Calculated properties

Compound & Space group & Case & Theory & Remark & Threshold defect concentration (lowering the lattice thermal conductivity at 300 K by 10%) [cm⁻³] & Threshold defect concentration (lowering the lattice thermal conductivity at 300 K by 50%) [cm⁻³] \\
\hline
4H-SiC & P63mc & Bi on C's site, 4H polytype, hexagonal (h) C site, charge +1, no free-carrier scattering, averaged over directions & PBEsol (partly with r²SCAN force constants) + T-matrix and Boltzmann transport & the same calculation in r2SCAN missed its lab check on dopants that give free carriers; the defect's scattering is probably a little low; from a small supercell, whose images affect the defect strongly & 1.4e+18 & 2.6e+19 \\